Simulation summary

Rh5PtB6 (space group R32), -0.5% biaxial strain in the (0001) plane
functional: MACE-MPA-0 (machine-learned potential)
strain energy per atom: 0.526 meV atom⁻¹
mean in-plane normal stress in the tension-positive convention: -1.643 GPa